First-principles data

InGaZnO₄ in a low-density amorphous state at 4.75 g/cm³, O atom (bonded to 2 In and 1 Zn; 3.01 Å from the defect) at an O vacancy holding one H (charge +1; as H on metal; the missing O was bonded to 2 In and 1 Ga; nearest metals Ga at 1.9 Å, In at 2.1 Å, In at 2.5 Å, Ga at 3.3 Å and In at 3.7 Å) | DFT (r2SCAN) (remark: such values missed their lab check; a learned potential made the glass) | oxygen-17 quadrupolar coupling C_Q: 5.15 MHz | asymmetry parameter η of the electric field gradient tensor: 0.57